Simulation summary

[rev-vdW-DF2] Rh(C₂H₄)₂(C5H7O2) on CH₃-precovered Rh(211) (5.6 CH₃ per nm²), 1.78 nm² cell, acac: acetylacetonate: maximum C-O bond length within the adsorbate = 1.36 angstrom
[r2SCAN on r2SCAN+rVV10 geometries] a-SiO₂ with OH coverage of 4.1 nm⁻², O atom (in C3H7O2V; bonded to C and V; accepting an H bond from O) of the adsorbed product of the step O-H* + O-VO(OiPr)2* → (O)2VO(OiPr)* + iPrOH (earlier: VO(OiPr)3 binds at O-H and loses OiPr as iPrOH), coverage 0.69 × 10¹⁴ cm⁻² (remark: one small patch, and a learned potential made the glass; the surface is metastable, as it has a lower form; the product may have lower forms): ground-state Bader charge of O = -1.04 e, Bader charge on O in the core-hole state, including the charge of the hole = -0.66 e, Bader electrons gained by the adsorbate upon core-hole creation (overestimates the charge transfer) = 0.31
[r2SCAN with HSE06 band edges] Aurivillius-phase strontium bismuth tantalate [Cmc2₁], substitutional Fe impurity at the Ta site (Fe_Ta), optimal growth conditions for doping, Fe at -2.59 eV and Ta at -8.85 eV on a chemical-potential scale where the pure elements are 0 (remark: not checked against measurements): defect formation energy of the 0 charge state for EF at the valence band edge = 1.75 eV, defect formation energy of the -1 charge state for EF at the valence band edge = 3.08 eV, defect formation energy of the -2 charge state for EF at the valence band edge = 4.62 eV, defect formation energy of the -3 charge state for EF at the valence band edge = 8.05 eV, defect formation energy with EF halfway between the VBM and CBM = 0.85 eV
[PBEsol on HSE06 geometries] 3C-silicon carbide [F4̄3m], Al–Al defect pair (Al_Si–Al_Si), 3C polytype, charge -1, spin 1/2, about C2v symmetry, nucleus: C with 3 Si at 1.85 to 1.87 Å and 1 Al at 2.01 Å, 3.13 Å from the atom with the most spin, mean of 2 alike: A_iso(¹³C) = 12.4 MHz, anisotropic ¹³C HFC A_aniso (A∥ = A_iso + 2A_aniso) = 10.5 MHz, ∫(ρ↑ − ρ↓) dV over the atom's Voronoi cell = 0.104 electrons